Simulation summary

gaseous BFI, name: fluoroiodoboron | ωB97X-D3(BJ) | ω_1 (harmonic, 3 modes in ascending order) 272 cm-1 | ω_2 (harmonic, 3 modes in ascending order) 588 cm-1 | ω_3 (harmonic, 3 modes in ascending order) 1336 cm-1
amorphous SiO2 with 4.1 OH/nm², band of the O-H stretch of OH bonded to Si (one mode per cell) at the reacting site after the step O-H* + O-MoCl4* → (O)2MoCl3* + HCl (earlier: MoCl5 binds at O-H and loses Cl as HCl), simulation cell of 1.5 nm² | rev-vdW-DF2 (remark: such values missed their lab check in r2SCAN+rVV10; one small patch, and a learned potential made the glass; the product may have lower forms) | vibrational frequency in the harmonic approximation 3715 cm-1
adsorbate-free Si(100) with tilted dimers in a p(2×2) arrangement, band of the rock of CH3 bonded to C (mixed with the C-C stretch of CH3 bonded to C; N-C stretch of CH3 bonded to N; the 3rd highest in wavenumber of 4 such; 2 modes per cell) at the reacting site after the step Hf(NEtMe)4 → Hf(NEtMe)3* + NEtMe*, simulation cell of 1.2 nm² | r²SCAN+rVV10 (remark: the product may have lower forms) | ω_harm (intensity-weighted mean) 1015 cm-1
4H-silicon carbide, B_i defect, 4H polytype, charge +3, C3v symmetry, local vibrational mode: the highest of 2, in a phonon gap | r2SCAN meta-GGA (remark: its lab check passed, but had no case like this) | vibrational frequency in the harmonic approximation 658 cm-1 | harmonic LVM frequency for ¹⁰B instead of ¹¹B at the defect B site 665 cm-1
β-Si3N4(0001) with 6.0 NH2 and 6.0 NH per nm², band of the rock of NH2 bonded to N (mixed with the bend of NH bonded to Mo and N; one mode per cell) at the reacting site after the step N-MoF5* + N2H4 → N-MoF4(NHNH2)* + HF (earlier: MoF6 binds at N-H and loses F as HF; one surface proton had also moved), 1.5 nm² cell | DFT (PBEsol) (remark: such values missed their lab check in r2SCAN+rVV10; the product may have lower forms) | vibrational frequency in the harmonic approximation 1165 cm-1
hafnium silicate in I41/amd, Al_Si–H_i center, charge 0, C1 symmetry, local vibrational mode: the highest of 4, mainly a stretch of O-H | RPBE at r²SCAN's lattice (remark: rough, as the stretch pulls hard on its neighbours) | vibrational frequency in the harmonic approximation 3254 cm-1
diamond (carbon), As_C–N_C center, charge 0, Cs symmetry, local vibrational mode: the only one found about its light atoms | PBEsol at r²SCAN's lattice (remark: further local modes may be missing) | vibrational frequency in the harmonic approximation 1473 cm-1
monoclinic hafnium oxide, Sc_Hf–Si_Hf center, charge -1, C1 symmetry, local vibrational mode: the highest of 2, mainly a stretch of O-Si | RPBE at r²SCAN's lattice (remark: its lab check passed, but had no case like this) | vibrational frequency in the harmonic approximation 948 cm-1